Calculated properties

According to LDA, orthorhombic TaW3Ni2 in Cmmm, orthorhombic has a cell volume per atom of 13.9 Å³/atom. According to optB88-vdW, tetragonal Au2ZnGa3 in P4_2/mcm, tetragonal (remark: doubtful: it includes the strain energy of another functional's geometry) has a heat of formation of -0.12 eV atom⁻¹. According to MACE-MPA-0 (machine-learned potential), SrPr2Sc2O7 in I4/mmm has a lowest optical phonon frequency at Γ (imaginary shown as negative) of -57.55 cm⁻¹. At the HSE06+D3(BJ) level, C14H20MnN2O10 in P-1 shows a theoretical band-gap energy of 3.97 eV. According to PBEsol, Ruddlesden–Popper Sr4Ti3O10 (pressurized to 12 GPa) has a hole effective mass (harmonic mean over directions) of 1.400 mₑ. At the PBEsol level, HfCo7 in P-6m2 shows a mass density of 10.74 g cm⁻³, an average distance from each atom to its closest neighbor of 2.445 Å, a cell length a of 5.093 Å, a c-axis length of 4.067 Å and a mean distance between the hafnium site and the 12 closest atoms of 2.561 Å. At the OFR2 level, CaAg2Si2 in I4/mmm (+2.4% biaxial strain in the (100) plane) shows a near-Fermi-level density of states (DOS, window half-width ≈ 0.2 eV) of 0.300 states/eV per atom. At the LDA level, rhombohedral MnZrF6 in R-3, rhombohedral shows a magnetic moment of 0.62 μB/atom. According to TPSS, hexagonal Hf4C2AsSe in P-6m2, hexagonal (under biaxial strain of -2.25% in the (0001) plane, other dimensions fixed) has a theoretical band-gap energy of 0.00 eV. At the vdW-DF3-opt2 level, Sc3RhIr2Ge3 in Amm2 shows a theoretical band-gap energy of 0.00 eV. At the PET-MAD-S 1.6 (machine-learned potential) level, hexagonal Al3Y3AgCuZn in P-6, hexagonal shows a heat of formation of -0.52 eV atom⁻¹. According to HSE06, tetragonal V3Nb2Al in P4/mmm, tetragonal has a theoretical band-gap energy of 0.00 eV.